Simulation summary

* interstitial O close to the interface of Al2O3 on the As-terminated (001) surface of In0.5Ga0.5As, 0.2 Å into the In0.5Ga0.5As from interface 1, the upper As-terminated (001) face of In0.5Ga0.5As against Al2O3, bonded to 1 Al + 1 As at charge +2, bonded to 1 Al + 1 As at charge 0: HISS (remark: one site in one model; shallow levels aren't counted; includes a wider rearrangement of the stack) q (E_VBM ≤ E_F ≤ E_CBM, In0.5Ga0.5As) 0.00 e